{"formula": "rhombohedral MnAuS2", "sg": "R-3m", "case": "lattice fixed to that of AuCoS2", "xc": "DFT-PBEsol", "remark": "without LO-TO splitting", "highest phonon wavenumber at q = 0 (without LO–TO splitting) [cm^-1]": 494}
{"formula": "tetragonal BiSrBaF", "sg": "P4/nmm", "xc": "DFT-r2SCAN", "remark": "without LO-TO splitting", "highest phonon wavenumber at q = 0 (without LO–TO splitting) [cm^-1]": 203}
{"formula": "rhombohedral Ge3C", "sg": "R-3m", "xc": "GFN1-xTB (tight binding)", "Debye temperature from elastic constants [K]": 312.2}
{"formula": "orthorhombic Ga6AsSb5", "sg": "Pmm2", "xc": "DFT-PBEsol", "bulk modulus B [GPa]": 53}